Zr$_3$SeTe$_5$ [P3m1], -1.6% biaxial strain parallel to (0001)
functional: HSE12
calculated bandgap energy: 0.00 eV

Pb$_2$FeNbO$_6$ [P4/mmm]
functional: DFT-r2SCAN
crystal density: 8.520 g/cc
mean nearest-neighbour distance: 2.121 angstrom
cell parameter a: 3.987 angstrom
c-axis lattice parameter: 8.080 angstrom
average nearest-neighbor distance at the 6-coordinate Fe site: 2.018 angstrom
experiment: PbNb0.5Fe0.5O3 (alloy, rhombohedral perovskite, R3m): density = 8.47 g/cm³ (ceramic, 298 K, X-ray density, X-ray diffraction)